Calculated properties

* Ge3SSe5 [P31m, no. 157]: r2SCAN meta-GGA calculated energy gap 0.15 eV
* Ga2In5As2Sb5 [R3m, no. 160]: HSE06 hybrid DFT calculated energy gap 0.00 eV
* TiRuO4 [C2/m, no. 12]: HSE06 hybrid DFT magnetic moment 0.33 μ_B/atom
* CoNiW2P4 [P-3m1], at 3 GPa: PBEsol+DMFT maximum long-time d-shell magnetic moment in the paramagnetic phase 0.060 μ_B, largest instantaneous d-shell magnetic moment 1.303 μ_B, mass enhancement m*/m 1.113